Calculated properties

Compound & Space group & Case & Method & Remark & Result \\
\hline
α-GeTe & - & iodine atom occupying a tellurium lattice site (I_{Te}) & DD-RSH-CAM + a hydrogenic model with r2SCAN's band mass & spin-orbit coupling matters here, and is left out; this method missed its lab check & transition level above valence band (+1/0) 0.55 eV; transition level below conduction band (+1/0) 0.00 eV \\
interstitial fluorine in amorphous gallium zinc oxide (Ga:Zn = 1:1) & - & site of a twofold-coordinated fluoride anion at charge -1, F–Zn distances of 1.87 and 2.02 Å, Fermi energy at the conduction band edge, with respect to ½F2 & DFT (r2SCAN) & a learned potential made the glass; not checked against measurements; one site in one model & formation energy (charge -1) -3.98 eV \\
Si(100) (2×1) reconstructed surface with every dimer atom capped by one H & - & GeCl4 adsorbed, lateral cell area: 1.18 nm² & transition-state theory on optB88-vdW//r2SCAN+rVV10 & not checked against measurements & log10 of the rate constant of molecular desorption in s⁻¹ (150 °C) 11.7; log10 of the rate constant of molecular desorption in s⁻¹ (250 °C) 12.5; log10 of the rate constant of molecular desorption in s⁻¹ (350 °C) 13.0 \\
Ti substituting for one Pd atom at a depth of 2.3 Å in Pd(111) & - & - & BEEF-vdW on rescaled rev-vdW-DF2 geometries & the same calculation in rev-vdW-DF2 missed its lab check on pure metals & substitution energy (Ti taken from solid Ti, Pd returned to solid Pd) -3.37 eV; segregation energy (from the like site 4.5 Å deep, negative if this site is favored) -0.22 eV \\
the aqueous equilibrium [InCl3(H2O)3] ⇌ [InCl3(OH)(H2O)2]⁻ + H⁺ & - & - & r2SCAN-D4/SMD//B3LYP-D4 with 12 explicit outer waters & the same calculation in ωB97M-V/SMD missed its lab check; the method's mean absolute error on like measurements is 2.6 log units & pKa at 25 °C 2.3 \\
amorphous InGaZnO_x (In/Ga/Zn molar ratio 5/1/6) & - & O atom (bonded to 4 Zn; 3.46 Å from the defect) at an O vacancy (charge +2; the missing O was bonded to 2 In and 1 Zn; nearest metals Zn at 2.1 Å, In at 2.4 Å, In at 2.4 Å, Zn at 3.0 Å and In at 3.3 Å) & HSE06 on r2SCAN geometries & such values missed their lab check; a learned potential made the glass; includes a lasting rearrangement of the glass & quadrupole coupling C_Q of ¹⁷O 1.37 MHz \\
zinc-blende Ge0.5Si0.5 & - & tantalum atom occupying a germanium lattice site (Ta_{Ge}), modeled as ordered, net defect charge -1 e, 2S = 2, defects at 1 × 10²⁶ m⁻³, scattering by free carriers omitted & r2SCAN + T-matrix and Boltzmann transport & this method missed its lab check on dopants that give free carriers; leaves out scattering by the defect's spin or reorientation; the real, disordered material conducts heat much less well & lattice thermal conductivity at 200 K 51.7 W/(m K); lattice thermal conductivity at 400 K 31.4 W/(m K); lattice thermal conductivity at 600 K 24.1 W/(m K) \\
amorphous InGaZnO_x (In/Ga/Zn molar ratio 2/1/2) & - & O atom (bonded to 2 In, 1 Ga and 1 Zn; 3.23 Å from the defect) at an O vacancy holding one H (charge -1; as H on metal; the missing O was bonded to 1 In, 1 Ga and 2 Zn; nearest metals Ga at 1.5 Å, In at 1.9 Å, Zn at 2.2 Å, In at 3.0 Å and In at 3.6 Å) & LAK on r2SCAN geometries & such values missed their lab check; a learned potential made the glass; metals trap two of the electrons, and in HSE06 such forms are almost never as stable as charge +1 & quadrupole coupling C_Q of ¹⁷O 2.96 MHz \\
an O vacancy holding one H in amorphous In-Ga-Zn oxide (In:Ga:Zn = 1:1:2) & - & - & HISS & a learned potential made the glass; not checked against measurements; leaves out levels buried in the valence band; some of its traps are shallow in r2SCAN, and may ionise in a larger cell & standard deviation over sites of the filled Kohn-Sham defect level (charge -1) 0.41 eV \\
amorphous InGaZnO_x (In/Ga/Zn molar ratio 2/1/1) & - & Ga atom (bonded to 4 O; 3.77 Å from the defect) at an O vacancy holding one H (charge -1; as H on metal; the missing O was bonded to 2 In and 1 Ga; nearest metals In at 1.9 Å, Ga at 2.1 Å, In at 2.3 Å, Zn at 2.7 Å and Zn at 3.2 Å) & DFT (r2SCAN) & not checked against measurements; a learned potential made the glass; it may ionize in a larger cell; metals trap two of the electrons, and in HSE06 such forms are almost never as stable as charge +1; without the cell's charged background, about 0.2 eV higher per unit of positive charge; with the core hole its sign may differ & initial-state Ga 1s binding-energy shift (relative to its element's mean in the defect-free film) 0.33 eV; initial-state Ga 1s binding-energy shift (relative to the same atom without the defect) 0.01 eV \\
ScAl3 & Pm-3m & one S atom captured by the Al monovacancy, 8 Al and 4 Sc around the sulfur atom & r2SCAN+rVV10 on rescaled r2SCAN geometries & not checked against measurements & binding energy of interstitial S to the vacancy (positive if they attract, without zero-point energy) 3.04 eV; binding energy of interstitial S to the vacancy (positive if they attract, with zero-point energy from r2SCAN) 3.05 eV \\
InGaZnO4 in the amorphous state & - & In atom (bonded to 5 O and 1 H; to 5 O without the defect; 1.92 Å from the defect) at an O vacancy holding one H (charge +1; as H on metal; the missing O was bonded to 1 In, 1 Ga and 1 Zn; nearest metals In at 1.9 Å, Ga at 2.3 Å, Zn at 2.4 Å, In at 2.8 Å and In at 3.4 Å) & DFT (r2SCAN) & such values missed their lab check, which had only other elements; a learned potential made the glass & quadrupole coupling C_Q of ¹¹⁵In -76 MHz; field-gradient asymmetry η 0.75 \\
surface reaction MoO2Br2_ads → MoO2Br_ads + Br_ads on single-crystal Mo(110) & - & - & rev-vdW-DF2 & this method puts whole depositions too far uphill & reaction energy (each species adsorbed separately) -0.20 eV \\
CoCp(CO)2 adsorbed on bare Cu(111) & - & 1.14 intact molecules per nm² & r2SCAN+rVV10 & - & net Bader charge on the adsorbate -0.23 e; work function change on adsorption -0.99 eV \\
RuOF4* + Si(CH3)3* → RuOF3* + SiF(CH3)3* on Ru(0001) & - & - & harmonic transition-state theory on RPBE//rev-vdW-DF2 & no saddle, as the path falls straight to the products; further bonds break past the saddle & log10 of the forward rate constant in s⁻¹ (200 °C, per site at unit coverages) 8.2; log10 of the forward rate constant in s⁻¹ (300 °C, per site at unit coverages) 9.1; log10 of the forward rate constant in s⁻¹ (400 °C, per site at unit coverages) 9.7; log10 of the backward rate constant in s⁻¹ (300 °C, per site at unit coverages) -5.9 \\
(CH3)3CNH(ads) on Al3Ta(110) with Al termination & - & - & RPBE//rev-vdW-DF2 & the same calculation in rev-vdW-DF2 missed its lab check & formation energy (against CH4(g), NH3(g) and H2(g)) 2.79 eV \\
added oxygen atom in amorphous Ta75Si25 & - & in one cell, at the highest saddle of the easiest endless path, with nearby atoms Ta 1.99, Ta 2.03, Ta 2.04, Ta 2.07 Å away, without zero-point energy & DFT (r2SCAN) & not checked against measurements; for H in metallic glasses such barriers are mostly above the measured ones; a learned potential made the glass & activation energy of permeation (per atom, from triplet O2 gas) -1.83 eV; activation energy of diffusion 2.17 eV \\
gas-phase reaction Cu(iPr-amd) → Cu(CH3) + CH3CH(CH3)NC(CH3)NCHCH3 & - & iPr-amd: N,N'-diisopropylacetamidinate & transition-state theory on ωB97M-V//PBE0-D3(BJ) with Lindemann falloff & this method missed its lab check on main-group rates; the saddle lies below the separated products & log10 of the rate constant in s⁻¹ (300 °C, in 100 Pa of N2) 2.9 \\
amorphous Si3N4 with 4.3 F and 4.3 NH per nm² & - & etch step (*N)3SiF + CHF3(g) → (*N)2SiF2 + *N(CHF2) (CHF3 breaking the Si-N back bond), at the Si that starts bonded to F at 1.58, N at 1.73, N at 1.77 and N at 1.80 Å, whose 1.73 Å bond breaks, 1.16 nm² cell & rev-vdW-DF2//r2SCAN+rVV10 & not checked against measurements; one patch of a glass that a learned potential made; one site of one small amorphous model; the surface is metastable, as it has a lower form & adsorption energy before reaction (negative if bound) -0.28 eV; reaction energy (from the separated reactants to the product, at the best site found) -0.79 eV \\
electron-induced dipolar dissociation of gaseous MoOCl(NH2) into MoOCl⁺ and NH2⁻ & - & - & B2GP-PLYP-D3(BJ)//ωB97X-D3(BJ) & not checked against measurements; a ground state's spin is unsure & thermochemical threshold energy at 0 K 11.31 eV \\
O2(ads) → 2 O(ads) on Ir(111) with 9.7 preadsorbed O atoms per nm² & - & simulation cell of 1.03 nm² in the surface plane & RPBE//rev-vdW-DF2 & the barrier may be too high, as the path starts above the reactants' lowest state; the layer rearranges into a higher form than its reference, and a lower one may exist; the search may have missed a lower arrangement of the layer; any barrier to entering the layer is left out & energy of the transition state relative to the gas-phase reactant 0.79 eV \\
Si-N bond breaking by acid hydrolysis (H3O⁺, aqueous) in the Si(OH)3-NHBH2 cluster model of SiBN & - & extra explicit waters: 3, etchant: 1 M, mechanism: associative & PBE0-D3(BJ)/SMD//B3LYP-D4 & this method missed its lab check; probably too high, as the hydronium must stay beside the bond & Gibbs energy of the reactant complex relative to the separated reactants (25 °C) 21.5 kJ/mol; Gibbs energy of the first transition state relative to the separated reactants (Si-O forms, 25 °C) 95.5 kJ/mol; Gibbs energy of the intermediate relative to the separated reactants (adduct, 25 °C) 75.4 kJ/mol; Gibbs energy of the second transition state relative to the separated reactants (Si-N breaks and 2 H transfers, 25 °C) 72.5 kJ/mol; Gibbs energy of the product complex relative to the separated reactants (25 °C) -3.8 kJ/mol \\
Ga2O3 in the amorphous state & - & Ga atom (neighbours O at 1.87, 1.89, 1.89, 1.91 and 2.16 Å; nearest metal Ga at 2.80 Å; 4.59 Å from the defect) at an O vacancy (charge +1; the missing O was bonded to 3 Ga; nearest metals Ga at 1.7 Å, Ga at 2.3 Å, Ga at 3.1 Å, Ga at 3.3 Å and Ga at 3.6 Å) & LAK on r2SCAN geometries & not checked against measurements; a learned potential made the glass; the isotropic part lacks core polarization; this form is never the stable one in HSE06 & isotropic ⁶⁹Ga hyperfine coupling 42.9 MHz; principal ⁶⁹Ga hyperfine value (smallest in size) 40.9 MHz; principal ⁶⁹Ga hyperfine value (middle in size) 41.2 MHz; principal ⁶⁹Ga hyperfine value (largest in size) 46.5 MHz \\
ZrF4 (β polymorph), (-111) surface & - & reaction Zr* + 4 F* + 3 Al(CH3)3(g) → Zr vacancy + ZrF(CH3)3(g) + 3 AlF(CH3)2(g) at a top Zr atom (originally bonded to 6 F), lateral cell area of 1.80 nm² & rev-vdW-DF2//r2SCAN+rVV10 & r2SCAN+rVV10 missed its lab check on which materials etch & overall reaction energy per atom removed 3.01 eV \\
interstitial hydrogen in amorphous indium zinc oxide (In:Zn = 1:3) & - & averaged across samples & HSE06 (relaxed in HSE06) & a learned potential made the glass; not checked against measurements; the RPA puts such levels lower in energy & transition level below conduction band (+1/-1, between each charge's most stable site, counting only the hydride at -1) -1.17 eV \\
vacant N site near the interface of Si3N4 on both polar faces of Al0.25Ga0.75N & - & interface 2 between Al0.25Ga0.75N (N face, (000-1)) and amorphous Si3N4, 4.0 Å into the Si3N4, 3 Si nearest neighbours & hybrid DFT (HSE06) & one site in one model & net spin moment (charge state +2) 1 μB; shortest distance across the vacancy, Si-Si (charge state +2) 3.03 Å; largest Hirshfeld spin of one atom, on Si (charge state +2) 0.48 μB \\
Si–Si bond breaking by F⁻ attack on Si(SiH3)2(OH)-SiH3 in water (cluster model for Si) & - & 1 further explicit water, etchant at 1 mol/L, associative path & LC-ωPBE-D3(BJ)/SMD//B3LYP-D4 & this method missed its lab check; B3LYP-D4 and ωB97M-V disagree, so the saddle may be misplaced; with so few waters the separated reactants lie too high, so the etchant seems too reactive & Gibbs energy barrier at 25 °C (largest rise from the reactants or any minimum reached first) 52.1 kJ/mol; log10 of the Eyring rate per bond in s⁻¹ (25 °C, 1 mol/L of etchant) 3.7 \\
P-doped amorphous SiO2 (PSG) with eight Si atoms for every P atom (simulation cell Si32P4O74) & - & one Ne atom, solute at rest in its lowest-energy site in one amorphous cell, centred 2.96 Å from the nearest atom of the solute-free host, minimum solute–host separation r(Ne–O) = 2.96 Å & r2SCAN+rVV10 & the glass is a bond-switching model & Bader charge of Ne -0.01 e; largest displacement of an atom of the glass 0.02 Å; strain energy of the glass 0.00 eV \\
bare NiAl(110) surface & - & surface Al atom (bonded to 6 Ni and 3 Al, and to O of the adsorbate; 0.2 Å above the adsorbate-free surface's top heavy atom) beside intact adsorbed N2O, surface coverage 1.08 nm⁻² & PBEsol ΔSCF on r2SCAN+rVV10 geometries & its lab check passed, but had no case like this; its calibration, in a metal, may not carry over; at best metastable, as a reacted form is lower & core-level Al 2p3/2 binding energy (from the Fermi level, calibrated to one measured line) 72.69 eV \\
hydrolytic Si–O scission aided by H3PO4(aq) in the Si(CH3)2(OH)-OSiH3 cluster representing a low-k SiCOH dielectric & - & extra explicit waters: 3, etchant: 1 M, mechanism: associative & ωB97M-V/SMD//B3LYP-D4 & this method missed its lab check; the change with temperature is unreliable & Gibbs energy barrier at 80 °C (largest rise from the reactants or any minimum reached first) 111.6 kJ/mol; log10 of the Eyring rate per bond in s⁻¹ (80 °C, 1 mol/L of etchant) -3.6; Gibbs energy barrier at 160 °C (largest rise from the reactants or any minimum reached first) 129.1 kJ/mol; log10 of the Eyring rate per bond in s⁻¹ (160 °C, 1 mol/L of etchant) -2.6 \\
gaseous IrO(OH) & - & name: hydroxooxoiridium & binary-encounter-Bethe (BEB) theory on Hartree-Fock orbitals with an ωB97M-V threshold & not checked against measurements; Hartree-Fock's electronic state may differ from DFT's & total electron-impact ionization cross section at 10 eV 0.0347 Å²; total electron-impact ionization cross section at 12 eV 0.289 Å²; total electron-impact ionization cross section at 15 eV 0.912 Å²; total electron-impact ionization cross section at 20 eV 2.48 Å²; total electron-impact ionization cross section at 30 eV 4.92 Å²; total electron-impact ionization cross section at 50 eV 7.12 Å² \\
non-crystalline SiO2 with 4.1 surface OH groups per square nanometer & - & reaction O-H* + HfCl4 → O-HfCl3* + HCl at a full inhibitor layer of 1,2,4-triazole (bound by triazole + OH* → C2H2N3* + H2O; 3.4 per nm²), less one molecule per cell,, A = 1.45 nm², P = 10 Pa & transition-state theory on optB88-vdW//r2SCAN+rVV10 & not checked against measurements; one patch of a glass that a learned potential made; the slab has a lower form; with estimated vibrations & log10 of the net rate per site in s⁻¹, ignoring competing reactions (150 °C) 3.7; log10 of the net rate per site in s⁻¹, ignoring competing reactions (250 °C) 4.1; log10 of the net rate per site in s⁻¹, ignoring competing reactions (350 °C) 4.1 \\